O interstitial near the amorphous HfO2/amorphous In2O3 interface, distance to interface 2 = 5.0 Å, in a-In2O3, local coordination 2 In + 1 O at q = +2, 3 In at q = -2 by HISS (remark: one site in one model; shallow levels aren't counted; includes a wider rearrangement of the stack; the defect moves or rebonds away from this site; its depth differs with its charge) → equilibrium trap charge state with EF at Ev of a-In2O3 2 e, stable charge state with the Fermi level at the conduction band minimum of a-In2O3 -2 e